{"formula": "ReMoS2Se2", "case": "sheet, +0.5% biaxial strain in its plane", "xc": "DFT-PBE", "remark": "doubtful", "vacuum work function [eV]": 4.1}
{"formula": "ZrSnSSe3", "case": "ultrathin sheet", "xc": "DFT-PBE", "vacuum work function [eV]": 5.9}
{"formula": "ZrSnSe4", "case": "ultrathin sheet, ε_yy = +2.4%, other strain components zero, y in-plane and ⊥ shortest lattice vector", "xc": "DFT-PBEsol", "vacuum work function [eV]": 6.0}
{"formula": "C", "case": "ultrathin sheet, under an in-plane biaxial strain of +0.5%", "xc": "DFT-r2SCAN", "vacuum work function [eV]": 4.3}